DFT results

Calculations on Al2Ca2S5 (space group P-3m1) with PBEsol+D3(BJ) yield an atomic volume of 21.2 Å^3/atom.
Calculations on BaK2SiSe4 (space group I-42m) with r2SCAN meta-GGA yield an atomic volume of 33.6 Å^3/atom.
Calculations on InCoZrMg (space group F-43m) with HSEsol yield an atomic volume of 16.3 Å^3/atom.
With MACE-MPA-0 (machine-learned potential), we obtain for WNi2 (space group Cmcm) (+1% biaxial strain in the (001) plane) an atomic volume of 12.7 Å^3/atom.
With PBEsol+D3(BJ), we obtain for TeAsI (space group P3m1) an atomic volume of 28.7 Å^3/atom.
With r2SCAN meta-GGA, we obtain for KIrO2 (space group P-3m1) an atomic volume of 13.4 Å^3/atom.
With DFT-LDA, we obtain for Sn2Te3 (space group R-3m) an atomic volume of 30.4 Å^3/atom.
Calculations on C28H24N2O4Te4 (space group P-1) with r2SCAN+rVV10 yield an atomic volume of 11.3 Å^3/atom.